Calculated properties

Within optB86b-vdW on r²SCAN geometries, Cu diffusion by exchange with a vacancy in HfB2 (P6/mmm) (Hf-site substitutional–vacancy pair, vacancy also on the Hf site) (remark: not checked against measurements; an upper bound; activation energies built on it missed their lab check) is found to have a migration barrier within the (001) plane of 4.45 eV, an Em (3D), upper bound of 8.61 eV and an energy of the highest solute–vacancy exchange transition state above the lowest-energy solute–vacancy pair of 0.16 eV.

Within DFT (PBEsol), a missing Si atom in ScSi (Cmcm) (remark: the same calculation in r2SCAN missed its lab check on diffusion in compounds) is found to have a migration energy along the c axis of 0.59 eV and an Ea of diffusion along [001], formation energy included, stoichiometric material at 300 °C of 2.86 eV.